Simulation summary

the gas-phase ligand exchange Ir(EtCp)(cod) + AlH3 → IrH(cod) + AlH2(EtCp) (cod: 1,5-cyclooctadiene) was studied in ωB97X-D3(BJ), where its d(Ir–H) of the new bond in the first product equals 1.64 Å, its BO_Mayer(Ir–H) of the new bond in product 1 equals 0.91, its Hirshfeld atomic charge of iridium in product 1 equals 0.16 e, its length of the newly formed Al–C bond in the second product equals 2.22 Å, its Al-C Mayer BO (bond formed, product 2) equals 1.87 and its partial atomic charge of aluminum in the second product (Hirshfeld method) equals 0.39 e.